Formula, Symmetry, Theory, Spectral width of the hyperbolic regime [eV], Mean imaginary part of the interband dielectric function from 800 to 2500 nm
Ba3Ga4Mg7, C2/m, DFT-r2SCAN, 0.00, 38
Ti, P63/mmc, DFT-r2SCAN, 0.00, 43
In2Ir2Mg3, R-3m, DFT-r2SCAN, 0.00, 25
RhS6Te2, C2/m, r2SCAN+rVV10, 0.10, 6.7